When Pd3Se2 (Cmcm) is calculated with MACE-MPA-0 (machine-learned potential), the bulk modulus is 97 GPa. When MgAgCl3 (P-31m) is calculated with N12, the calculated band gap is 3.39 eV. When K2NaScF6 (I4/m) is calculated with HSE12s, the calculated smallest direct gap is 9.702 eV. We ran HSE06 on BaNb2O6(110) surface (C2/m) (d_slab = 10.8 Å) and found that its electron affinity is 2.19 eV. When Ir2CoPtGe4Si4 (P2/m) is calculated with GGA-PBEsol, the density is 9.164 g/cm³, the mean distance to the nearest neighbour is 2.417 Å, the lattice constant a is 7.059 Å, the lattice constant b is 4.019 Å, the lattice constant c is 7.089 Å and the β of the conventional cell is 110.3 °. We ran r²SCAN on Sn3P4 (R-3m) and found that its density of states within about 0.2 eV of the Fermi level is 0.199 states/eV per atom. When a sheet of Sb6S3Se2Te4 (Cm) (1 layer) is calculated with HSE06+D3, the mean distance to the nearest neighbour is 2.800 Å, the height between the outermost atoms is 7.349 Å, the lattice constant a is 4.067 Å and the lattice constant b is 21.11 Å. We ran MS-B86bl on an aluminum atom occupying a magnesium lattice site (AlMg) (site 4 of 5) in ordered Mg3In0.75Ga0.25 (P4/mmm) (site fraction 1/48) (remark: doubtful: it includes the strain energy of another functional's geometry) and found that its substitution energy is 0.26 eV. When Heusler TiCu2Al is calculated with HISS, the calculated band gap is 0.00 eV. When Ba8Te2SeSI4 (Immm) is calculated with PET-OMAD-S (machine-learned potential), the bulk modulus is 33 GPa. We ran DD-r2SCANH on a neutral In vacancy (site 4 of 6) in In6GaAlN8 (Pm) (32-atom cell) and found that its calculated widest gap near the Fermi level is 1.300 eV, its calculated gap between filled and empty levels is 1.300 eV, its net spin moment of the cell is 3 μB and its largest spin moment on one atom is 0.738 μB. When a neutral V-on-Ru antisite in TaVMoRu (P4mm) (32-atom cell, from the pure elements) is calculated with GGA-PBEsol, the formation energy is 0.46 eV. When PtCu2Al (F-43m) is calculated with SOGGA (remark: doubtful: it includes the strain energy of another functional's geometry), the formation energy is -0.45 eV per atom. When LaAuO3(100) surface (P21/m) (d_slab = 15.3 Å) is calculated with HSEsol, the calculated smallest direct gap is 3.306 eV. When a bromine atom occupying a tellurium lattice site (BrTe) (site 2 of 4) in HgZn5Te6 (R3) (site fraction 1/12) is calculated with HSE06 (remark: doubtful: this method may have relaxed the cell to another structure than the given one), the calculated widest gap near the Fermi level is 1.451 eV. When the (110) surface of In2AlAs3 (C2221) (11.3 Å film) is calculated with r²SCAN (remark: doubtful: it includes the strain energy of another functional's geometry), the surface energy is 0.94 J/m². When a neutral W-on-Al antisite in W2Mo3AlN6 (P3m1) (48-atom cell) is calculated with GGA-PBEsol, the density of states within about 0.4 eV of the Fermi level is 0.543 states/eV per atom. We ran r²SCAN on ilmenite-type ZnTiO3 (R-3) and found that its lattice constant a is 5.082 Å and its lattice constant c is 13.89 Å. Experimentally, it has a = 5.077, c = 13.92 Å (ecandrewsite (ilmenite type), powder). We ran r²SCAN on Nb2Co3Zn2 (R-3m) and found that its formation energy is -0.07 eV per atom. We ran HISS on CaSe2O5(001) surface (C2/c) (d_slab = 10.7 Å) and found that its electron affinity is 2.28 eV. We ran mBEEF on ThCd2(10-11) surface (P6/mmm) (d_slab = 15.9 Å) (remark: doubtful) and found that its density of states within about 0.2 eV of the Fermi level is 0.717 states/eV per atom. When the (11-20) surface of B4P2AsSb (R3m) (6.7 Å film) is calculated with HSE06, the ionization energy is 5.59 eV. When LaY4Al2(10-11) surface (R-3m) (d_slab = 4.5 Å) is calculated with r²SCAN, the calculated band gap is 0.00 eV. When V5GaAl2(100) surface (I4/mmm) (d_slab = 9.1 Å) is calculated with HISS, the density of states within about 0.2 eV of the Fermi level is 0.469 states/eV per atom. We ran LDA on a bismuth atom occupying a germanium lattice site (BiGe) (site 2 of 2) in La5Ge2Te (Fmmm) (site fraction 1/8) and found that its density of states within about 0.4 eV of the Fermi level is 1.120 states/eV per atom. When the (110) surface of Sc4AgZn5 (P4/mmm) (9.3 Å film) is calculated with r²SCAN, the density of states within about 0.2 eV of the Fermi level is 0.800 states/eV per atom. We ran PBEsol+U on SrV2O6 (C2/c) (remark: doubtful) and found that its hole mass (harmonic mean over directions) is 4.316 m_e. We ran r²SCAN on a selenium atom occupying an oxygen lattice site (SeO) in Zr3O (R-3c) (site fraction 1/8) and found that its substitution energy is 4.89 eV. When a sulfur atom occupying a tellurium lattice site (STe) (next to 1 Cd, 2 Hg and 1 Mg) in MgCd2HgTe4 (Pm) (site fraction 1/16) is calculated with AM05 (remark: doubtful: it includes the strain energy of another functional's geometry), the substitution energy is -0.34 eV. When the (110) surface of Pb3ZnSTe3 (Amm2) (10.3 Å film) is calculated with HSEsol, the calculated band gap is 1.57 eV. We ran optPBE-vdW on a neutral phosphorus self-interstitial (P_i) in La8AsP3Te4 (R-3m) (32-atom cell, μi = μi(pure element)) (remark: doubtful: it includes the strain energy of another functional's geometry) and found that its formation energy is 1.34 eV. When an iron atom occupying a manganese lattice site (FeMn) in MnTe2 (Pa-3) (site fraction 1/8) is calculated with GGA-PBEsol (remark: doubtful), the density of states within about 0.4 eV of the Fermi level is 0.829 states/eV per atom, the spin polarisation near the Fermi level is -65.75 %, the net spin moment of the cell is 7.625 μB and the largest spin moment on one atom is 1.444 μB.